At the r²SCAN level, SrMgIrO6 (P312) shows an electronic density of states at the Fermi level N(EF) of 0.30 per eV per atom.
According to r²SCAN, Zr2Sb (C2/m) has an interband ε2 at 3 eV of 12 and an interband ε2 at 5 eV of 9.3.
According to r2SCAN+U, CdFe2AsO4 (C2/c) has a theoretical lowest direct bandgap of 0.18 eV.
At the r²SCAN level, Fe2Rh5Zn (I4/mmm) shows a Vzz at the Fe nucleus of -0.82 ×10²¹ V/m², an EFG asymmetry parameter η at the Fe site of 0.51, a Vzz at the Zn nucleus of 0.34 ×10²¹ V/m², an EFG asymmetry parameter η at the Zn site of 0.50, a magnitude of the Zn quadrupole coupling constant of 1.00 MHz and a frequency of the uppermost Zn NQR line of 0.288 MHz.
At the r²SCAN level, TmPtIn (P-62m) shows a lightness (L*) of 75, an a* value of 0.00, a b* coordinate in CIELAB colour space of -2 and a C* (CIELAB color) of 2.
According to r2SCAN+U, NiVO(PO4)2 (Pnma) has a largest local spin moment inside an integration sphere of 1.74 Bohr magnetons, an average spin splitting in the highest 1 eV of occupied states of 0.007 eV, an average spin splitting in the lowest 1 eV of unoccupied states of 0.002 eV and an energy of the most stable non-altermagnetic spin configuration with respect to the most stable altermagnetic one of 0.4 meV per magnetic atom.
According to r2SCAN+rVV10, Ag3TeSe (R-3m) has an occupation n_4p per Se atom of 4.7 and a Se 4p-band center vs. EF (occupied states) of -3.53 eV.
At the r2SCAN+rVV10 level, BaRhBi2 (Cmcm) shows a bulk elastic modulus of 60 GPa.